tetragonal cesium pertechnetate, (001) surface, 7.0 Å thick film
functional: PBEsol
E<sub>surf</sub>: 0.11 J m-2

Ti<sub>2</sub>CAs (R-3m)
functional: HSE06
D(E) averaged from about 0.4 eV below to about 0.4 eV above E<sub>F</sub>: 0.429 states/eV per atom

Cd6HgS5Se2 (R3m), neutral Cd vacancy (site 6 of 6), 42-atom cell, from the pure elements
functional: SCAN+rVV10
remark: doubtful: it includes the strain energy of another functional's geometry
formation energy: 4.37 eV

lime (calcium oxide), germanium substitutional on oxygen, 1 of 27 replaced
functional: r2SCAN
total magnetic moment per cell: 2 μB